DFT results

Measurements on MnTe2 (Pa-3) find a density of 6.15 g/cm³ (from lattice constant). According to DFT-r2SCAN, MnTe$_{2}$ in Pnnm, orthorhombic has a density ρ of 6.02 g/cc, an energy above the lowest-energy combination of other phases of 26 meV/atom, an E$_{coh}$ of 2.97 eV/atom and a DOS at the Fermi level of 0.15 per eV per atom.